Within HSE06 on r²SCAN geometries, interstitial Mn in a-SiN:H with 20 at.% H (lowest-energy site per supercell, averaged over supercells) (remark: not checked against measurements; the glass is a bond-switching model; the guest binds to a flaw of the glass in some cells) is found to have a transition level above valence band (+2/0) of 2.20 eV.
Within optB88-vdW//rev-vdW-DF2, Mo(NH)(CO)₄* → Mo(NH)(CO)₃* + CO* on the Mo/N-terminated β-Mo₂N(001) surface (remark: the same calculation in rev-vdW-DF2 missed its lab check; an earlier saddle may be higher) is found to have an activation barrier from the adsorbed reactant of 0.13 eV.
the third transition state in the aqueous cleavage of the Si-N bond of Si(CH3)2(NH2)-NHSiH3 (a cluster model of SiCN) by H2F3⁻ (3 further explicit waters, etchant at 1 mol/L, associative path; at this point: Si-F forms) was studied in B3LYP-D4/C-PCM, where its Si-N distance (bond to the leaving group) equals 1.953 Å, its magnitude of the imaginary frequency equals 129 cm-1, its Si-F distance (forming bond) equals 2.388 Å and its angle between the forming bond and the bond to the leaving group equals 73 degrees.
initially bare Si0.5Ge0.5(100), with buckled dimers (p(2×2)), after adsorbing 4.9 Cl per nm² (1.23 nm² cell) was studied in r²SCAN+rVV10 (remark: from a provisional projection; one random arrangement of the alloy), where its mean ICOHP of the intact back bonds to Ge, Si before the modification (surface Si bonded to 1 Cl of the added atoms) equals -5.56 eV and its mean ICOHP of the intact back bonds to Ge, Si after the modification (surface Si bonded to 1 Cl of the added atoms) equals -5.17 eV.
The complex formed by a missing Si atom and O in an interstitial position in OsSi (Pm-3m) was studied in PBEsol + defect scattering theory (remark: not checked against measurements; spin-orbit coupling would change it), where its residual resistivity in the dilute limit equals 46.2 μΩ cm per at.%.
the decomposition of adsorbed SiH₃CH₃ to adsorbed SiH₂CH₃ and adsorbed H on silicon-terminated tetragonal MoSi₂(112) with 16.9 extra silicon atoms preadsorbed per square nanometer (supercell area of 1.24 nm²) was studied in harmonic transition-state theory on rev-vdW-DF2 (remark: this method missed its lab check on clean surfaces' barriers; the surface itself rearranges; the layer rearranges into a lower form than its reference; the layer has a lower arrangement that the search missed; counts from the reactant's rearranged layer), where its log10 of the forward rate constant in s⁻¹ (200 °C) equals 8.8, its log10 of the forward rate constant in s⁻¹ (300 °C) equals 9.3 and its log10 of the forward rate constant in s⁻¹ (400 °C) equals 9.7.
Within optB88-vdW on rev-vdW-DF2 geometries, an ordered monolayer of the phosphonic acid C6H2F5O3P (R-PO(OH)2 → RPO3H* + ½ H2, R = pentafluorophenyl) on pristine (110) face of NiAl (3.46 molecules per square nanometre, with 2 in the computational cell) (remark: this kind of calculation missed its lab check; such changes were mostly too negative; noisy by about 0.05 eV) is found to have a change in work function on coating of -0.35 eV.
As on O's site in wurtzite ZnO (P63mc) (net spin 0 μB at charge +5 and 1 μB at charge +4, in a metastable form at charge +5) was studied in HISS (remark: it has rearranged away from the named sites; one charge is never the lowest (negative U); the same atoms are lower as another defect; an unsure charge correction; one vibration describes it poorly; such values missed their lab check), where its Huang Rhys factor (charge +5, from the geometry of charge +4) equals 63, its effective phonon energy (charge +5, along the +5/+4 configuration coordinate) equals 39 meV and its effective phonon energy (charge +4, along the +5/+4 configuration coordinate) equals 18 meV.
Within HSE06-D3(BJ)//r²SCAN+rVV10 with a CCSD(T) cluster correction, the etch step (*N)2(*NH)SiH + HCl(g) → (*N)2(*NH)SiCl + H2(g) (HCl replacing H) on (0001)-oriented β-Si₃N₄ covered by NH₂ and NH species at respective areal densities of 6.0 and 6.0 per nm² (cell area 1.50 nm²) (remark: r2SCAN+rVV10 missed its lab check on barriers; a higher saddle may lie on the way; a proton is already shared or passed in the adsorbed state) is found to have an activation barrier (from the adsorbed state) of 2.06 eV.
A Zr atom (bonded to 7 O at 2.05 to 2.45 Å; 2.4 Å from the defect's centre; 4.2 Å into the orthorhombic Hf0.5Zr0.5O2 from the interface) at an O vacancy (charge +2; 3.0 Å into the orthorhombic Hf0.5Zr0.5O2 from the interface) in a stack of orthorhombic Hf₀.₅Zr₀.₅O₂(100)/amorphous SiO₂ stack was studied in PBEsol ΔSCF on HSE06 geometries (remark: atoms' shifts narrowly missed their lab check; one small model of the interface; the alloy is an ordered stand-in), where its core-level Zr 3d binding-energy shift (relative to the same atom without the defect) equals 0.31 eV, its initial-state part of the Zr 3d shift (relative to the same atom without the defect) equals 0.38 eV and its final-state (screening) part of the Zr 3d shift (relative to the same atom without the defect) equals -0.07 eV.
CH adsorbed on Al/Cu-terminated η2-CuAl(001) (axes b < c < a) was studied in rev-vdW-DF2, where its shortest bond from adsorbate C to surface Al equals 1.95 Å, its shortest bond from adsorbate C to surface Cu equals 2.17 Å and its C-H bond length within the adsorbate equals 1.10 Å.
RuO₄ on a Si(100)-(2×1) slab whose dimers each hold one NH₂ and one H, with all NH₂ on the same side of the row (coverage 0.85 per nm², reacted: split into RuO (on Si) and 3 × O (on Si), 3 Ru-O bonds opened) was studied in rev-vdW-DF2//r²SCAN+rVV10 (remark: not checked against measurements; other products may be lower), where its reactive adsorption energy from the gas (negative if exothermic) equals -7.14 eV.
Within binary-encounter-Bethe (BEB) theory on Hartree-Fock orbitals with an ωB97M-V threshold, gaseous RhI3 (name: rhodium triiodide) (remark: not checked against measurements; a ground state's spin is unsure) is found to have a total electron-impact ionization cross section at 10 eV of 0.690 Å², a total electron-impact ionization cross section at 12 eV of 2.72 Å² and a total electron-impact ionization cross section at 15 eV of 6.35 Å².
an O vacancy with added N near the GeO₂/Ge(001) interface (in the amorphous GeO₂, 0.4 Å away from interface 1) was studied in HSE (remark: one site in one model; not checked against measurements), where its passivation reaction energy (negative if exothermic) exchanging atoms with N2 molecules (Fermi level at mid-gap of Ge) equals 0.60 eV and its passivation reaction energy (negative if exothermic) from NH3, releasing 3/2 H2 (Fermi level at mid-gap of Ge) equals 1.71 eV.
Within r²SCAN, a Ga atom (bonded to 5 O; 3.46 Å from the defect) at an O vacancy (charge 0; the missing O was bonded to 2 Ga and 1 Zn; nearest metals Ga at 1.2 Å, Ga at 1.7 Å, Zn at 2.7 Å, Ga at 3.1 Å and Zn at 3.3 Å) in amorphous Ga-Zn oxide (Ga:Zn = 1:1) (remark: not checked against measurements; a learned potential made the glass; with the core hole its sign may differ) is found to have an initial-state Ga 1s binding-energy shift (relative to its element's mean in the defect-free film) of -0.15 eV and an initial-state Ga 1s binding-energy shift (relative to the same atom without the defect) of -0.23 eV.
InAs (F-43m) with Ga replacing 3.12% of the In atoms (5.6×10²⁰ cm⁻³) (periodic dopant array, charge state q = 0, cell fixed to the undoped r2SCAN+rVV10 lattice, no SOC) was studied in TASK on r²SCAN geometries (remark: the same calculation in HSE06 missed its lab check), where its calculated change in the band gap on doping (between the host-like band edges) equals -0.029 eV.
Al on Zr's site next to a vacancy of O in monoclinic ZrO2 (P21/c) (charge 0, spin 1/2, on the O site with 3 Zr at a mean 2.09 Å, about C1 symmetry, nucleus: Al with 5 O at 1.84 to 2.02 Å, part of the defect, 4.39 Å from the atom with the most spin) was studied in DD-PBE0 on HSE06 geometries, where its quadrupole coupling eQVzz/h of ²⁷Al equals 8.92 MHz and its net spin on the atom (in its Voronoi cell) equals 0.048 electrons.
Within binary-encounter-Bethe (BEB) theory on G0W0 levels//ωB97X-D3(BJ), gaseous Ni(O)H (name: hydridooxonickel) (remark: not checked against measurements; a ground state's spin is unsure) is found to have a total electron-impact ionization cross section at 12 eV of 0.0920 Å², a total electron-impact ionization cross section at 15 eV of 0.667 Å², a total electron-impact ionization cross section at 20 eV of 1.74 Å², a total electron-impact ionization cross section at 30 eV of 3.21 Å², a total electron-impact ionization cross section at 50 eV of 4.65 Å² and a total electron-impact ionization cross section at 70 eV of 5.19 Å².
Within r²SCAN+rVV10, a single Cr adatom on Pt(111) (remark: this method missed its lab check on barriers) is found to have a hopping diffusion barrier in the easiest direction of 0.148 eV.
Within r²SCAN, N on O's site next to Si on Y's site in cubic Y2O3 (Ia-3) (charge 0, C1 symmetry, local vibrational mode: the highest of 4, mainly a stretch of Si-N) (remark: its lab check passed, but had no case like this) is found to have a harmonic wavenumber of 795 cm-1, a harmonic wavenumber (¹⁵N in place of ¹⁴N at the defect's N) of 779 cm-1 and a harmonic wavenumber (³⁰Si in place of ²⁸Si at the defect's Si) of 787 cm-1.
Within PBEsol on HSE06 geometries, Al on Hf's site next to Al on Zr's site in HfZrO4 (Pc) (polar orthorhombic phase, Hf and Zr in alternate (001) planes, charge -1, spin 1/2, about C1 symmetry, nucleus: O with 1 Al at 1.99 Å, 1 Zr at 2.40 Å and 1 Hf at 2.42 Å, with the most spin) (remark: this charge is never the stable one) is found to have an isotropic ¹⁷O hyperfine coupling a of -26.8 MHz, an axial ¹⁷O hyperfine coupling b (A∥ = a + 2b) of -93.3 MHz, a quadrupole coupling eQVzz/h of ¹⁷O of -9.26 MHz and a net spin on the atom (in its Voronoi cell) of 0.629 electrons.
An O atom (bonded to 3 Ga; to 3 Ga and 1 Zn without the defect; 1.65 Å from the defect) at interstitial H (charge -1; as a hydroxyl; nearest metals Ga at 2.3 Å, Ga at 2.5 Å, Ga at 2.5 Å, Ga at 2.6 Å and Ga at 2.7 Å) in In-Ga-Zn oxide (amorphous, 1:4:1 metal atomic ratio) was studied in LAK on r²SCAN geometries (remark: such values missed their lab check; a learned potential made the glass; it may ionize in a larger cell; metals trap two of the electrons, and in HSE06 such forms are almost never as stable as charge +1), where its quadrupole coupling C_Q of ¹⁷O equals 3.72 MHz.
Within rev-vdW-DF2//r²SCAN+rVV10, the reaction O-Ti(NMe2)3* → O-Ti(NMe2)(NMeCH2)* + HNMe2 (hydrogen transfer between ligands; following O-H* + Ti(NMe2)4 → O-Ti(NMe2)3* + HNMe2; the grafted Ti is bonded to one O of the surface) on hydroxylated anatase TiO₂(001) surface with a terminal OH density of 4.7 nm⁻² (1.28 nm² supercell) (remark: not checked against measurements; the starting surface has a lower form) is found to have an activation barrier of 1.57 eV and a reverse barrier (from the adsorbed products) of 0.57 eV.
Within r²SCAN ΔSCF on r²SCAN+rVV10 geometries, an N atom (bonded to O and Co) of intact adsorbed Co(CO)3(NO) on adsorbate-free Ir(111) (coverage 0.98 × 10¹⁴ cm⁻²) (remark: not checked against measurements; at best metastable, as a reacted form is lower) is found to have a core-level N 1s binding-energy shift (relative to N bonded to O and Co in gaseous Co(CO)3(NO), after adding the adsorbate-free surface's work function) of -2.53 eV, an initial-state part of the N 1s shift (relative to N bonded to O and Co in gaseous Co(CO)3(NO), after adding the adsorbate-free surface's work function) of 0.58 eV and a final-state (screening) part of the N 1s shift (relative to N bonded to O and Co in gaseous Co(CO)3(NO), after adding the adsorbate-free surface's work function) of -3.11 eV.
Within RPBE on rescaled r²SCAN geometries, Cl trapped at a vacancy of O in RuO₂ (P4₂/mnm) (3 Ru and 5 O around the Cl atom, energy to form the vacancy counted, Cl₂ gas as the Cl source, removed O placed in a pure O reservoir) (remark: not checked against measurements; run without spin, though r2SCAN would give the crystal moments) is found to have a solution energy (without zero-point energy) of 2.65 eV and a solution energy (with zero-point energy from r2SCAN) of 2.70 eV.
The band of the torsion of OH bonded to Si (one mode per cell) at the reacting site before the step O-Hf(OMe)3* + H2S → O-Hf(OMe)2(SH)* + MeOH (earlier: Hf(OMe)4 monomer binds at O-H and loses OMe as MeOH) on (101) surface of α-cristobalite SiO₂ with 4.9 Q³ silanols/nm² (1.6 nm² surface cell) was studied in GGA-PBEsol (remark: not checked against measurements), where its infrared intensity (per cell, field normal to the surface) equals 0.2 km/mol.
Within B3LYP-D4/C-PCM, the second transition state in the aqueous cleavage of the Si-O bond of Si-OH at a corner of the cube Si8O12, whose other corners bear H (a cluster model of SiO2) by H3PO4 (3 further explicit waters, etchant at 1 mol/L, associative path; at this point: 3 H transfers) (remark: a structure keeps a stray imaginary mode; the vibrations don't confirm a saddle) is found to have a Si-O distance (bond to the leaving group) of 1.735 Å and a magnitude of the imaginary frequency of 6 cm-1.
The complex formed by H in an interstitial position and Na replacing Sr in antiferrodistortive SrTiO₃ (net charge 0, C1 with pseudo-Cs symmetry) was studied in PBEsol at r²SCAN's lattice (remark: the perfect host has unstable modes in r2SCAN), where its bond length H-O (at the defect) equals 0.978 Å and its distance H···O (to the nearest acceptor that the defect's H faces) equals 2.209 Å.
The reaction O-H* + LaCp3 → O-La(C5H5)2* + CpH (first ligand exchange) on hydroxylated hexagonal La2O3(0001), with 10.0 OH per nm² (1.20 nm² cell) was studied in rev-vdW-DF2//r²SCAN+rVV10 (remark: r2SCAN+rVV10 missed its lab check on barriers; a barrierless path may exist; a higher saddle may lie on the way), where its activation barrier (from the adsorbed state) equals 0.62 eV, its transition-state energy (relative to the separated reactants) equals -1.13 eV, its reverse barrier (from the adsorbed products) equals 0.20 eV and its overall barrier (largest rise from any state to a later one, desorption included) equals 0.95 eV.
Within HSE06 on r²SCAN geometries, an O atom (bonded to 3 Ga and 1 Zn; 3.23 Å from the defect) at interstitial H (charge +1; as a hydroxyl; nearest metals Ga at 2.3 Å, Ga at 2.8 Å, Ga at 2.9 Å, Zn at 2.9 Å and Ga at 3.1 Å) in amorphous Ga-Zn oxide (Ga:Zn = 5:1) (remark: such values missed their lab check; a learned potential made the glass) is found to have a quadrupole coupling C_Q of ¹⁷O of -2.45 MHz.
Within r²SCAN, an O atom (bonded to 1 In, 1 Ga and 2 Zn; 3.17 Å from the defect) at an O vacancy with one H 4.2 Å away (charge -1; as H on metal; the missing O was bonded to 2 In and 1 Zn; the metals nearest to the vacant site are In at 1.6 Å, In at 1.8 Å, Zn at 2.2 Å, Zn at 2.6 Å and In at 3.4 Å) in a-InGaZnO₄ at a low density of 5.24 g/cm³ (remark: not checked against measurements; a learned potential made the glass; metals trap two of the electrons, and in HSE06 such forms are almost never as stable as charge +1; without the cell's charged background, about 0.2 eV higher per unit of positive charge; with the core hole its sign may differ) is found to have an initial-state O 1s binding-energy shift (relative to its element's mean in the defect-free film) of 0.11 eV and an initial-state O 1s binding-energy shift (relative to the same atom without the defect) of 0.56 eV.
Within r²SCAN, a Zn atom (bonded to 4 O; 3.63 Å from the defect) at interstitial H (charge -1; as H on metal; nearest metals In at 1.7 Å, Ga at 2.5 Å, Ga at 3.1 Å, Ga at 3.1 Å and In at 3.2 Å) in In-Ga-Zn oxide (amorphous, 1:2:1 metal atomic ratio) (remark: not checked against measurements; a learned potential made the glass; usually not the lowest form at this charge; without the cell's charged background, about 0.2 eV higher per unit of positive charge; with the core hole its sign may differ) is found to have an initial-state Zn 1s binding-energy shift (relative to its element's mean in the defect-free film) of 0.16 eV and an initial-state Zn 1s binding-energy shift (relative to the same atom without the defect) of -0.17 eV.